Calculated properties

PBEsol run on ThCo, (001)-oriented slab, about 8 Å thick, with Pt for the outermost Co finished: mean nearest-neighbour distance = 2.720 Å, distance between the outermost atomic planes = 6.072 Å, first-neighbor distance from a substitutional site to the film's host atoms = 2.764 Å
r2SCAN run on Sc2Se3 [P21/m], (100) surface, 13.0 Å film finished: electron affinity (EA) = 5.51 eV
HSE06 run on rhombohedral AlB₃N₄(112̄0) surface [R3m], 5.4 Å film finished: theoretical minimum direct band gap = 4.461 eV
LDA run on orthorhombic V₃B₄(010) surface [Immm], 4.5 Å film (remark: doubtful: it includes the strain energy of another functional's geometry) finished: surface formation energy = 4.68 J/m²